Calculated properties

diamond cubic Si [Fd$\bar{3}$m], manganese in an interstitial position, charge +2, spin 5/2, about Td symmetry, nucleus: Si with 4 Si at 2.35 Å, 4.82 Å from the atom with the most spin, mean of 4 alike by HSE06 (remark: the isotropic part lacks core polarization) => ²⁹Si principal hyperfine coupling constant (smallest in magnitude) -1.64 MHz, ²⁹Si principal hyperfine coupling constant (intermediate in magnitude) -1.64 MHz, largest-magnitude principal value of the ²⁹Si hyperfine tensor -3.54 MHz
beta-Si3N4 [P63/m], Ge on N's site, charge +2, spin 1/2, on the N site with 3 Si at a mean 1.73 Å, about C1 symmetry, nucleus: Si with 3 N at 1.68 to 1.70 Å and 1 Ge at 2.35 Å, 2.35 Å from the atom with the most spin by HSE06 (remark: this charge is never the stable one; the isotropic part lacks core polarization) => ²⁹Si principal hyperfine coupling constant (smallest in magnitude) -40.2 MHz, ²⁹Si principal hyperfine coupling constant (intermediate in magnitude) -41.2 MHz, largest-magnitude principal value of the ²⁹Si hyperfine tensor -94.3 MHz
4H-SiC, nickel-for-silicon substitution, 4H polytype, charge -2, spin 1, on the hexagonal site of Si, about C3v symmetry, nucleus: Si with 4 C at 1.82 to 1.91 Å, 3.1 Å from the atom with the most spin, mean of 3 alike by HSE06 (remark: the isotropic part lacks core polarization) => ²⁹Si principal hyperfine coupling constant (smallest in magnitude) 2.03 MHz, ²⁹Si principal hyperfine coupling constant (intermediate in magnitude) 3.87 MHz, largest-magnitude principal value of the ²⁹Si hyperfine tensor 4.37 MHz
alpha-quartz SiO$_2$, hydrogen in an interstitial position neighboring a gallium-for-silicon substitution, charge +1, spin 1/2, about C1 symmetry, nucleus: Si with 4 O at 1.60 to 1.64 Å, 3.86 Å from the atom with the most spin by HSE06 (remark: HSE06, which gave the structure, may spread the hole too far; the isotropic part lacks core polarization) => ²⁹Si principal hyperfine coupling constant (smallest in magnitude) 3.32 MHz, ²⁹Si principal hyperfine coupling constant (intermediate in magnitude) 4.70 MHz, largest-magnitude principal value of the ²⁹Si hyperfine tensor 4.85 MHz
Si$_2$N$_2$O [Cmc2$_1$], hydrogen in an interstitial position neighboring a vacant oxygen site, charge -2, spin 1/2, about C1 symmetry, nucleus: Si with 1 H at 1.56 Å, 3 N at 1.89 to 2.03 Å and 1 Si at 2.29 Å, with the most spin by HSE06 (remark: the isotropic part lacks core polarization) => ²⁹Si principal hyperfine coupling constant (smallest in magnitude) -56.0 MHz, ²⁹Si principal hyperfine coupling constant (intermediate in magnitude) -58.4 MHz, largest-magnitude principal value of the ²⁹Si hyperfine tensor -135 MHz